First-principles data

1. CaNiGe3 (space group I4mm, no. 107): r2SCAN+rVV10 total magnetic moment per atom 0.00 μB/atom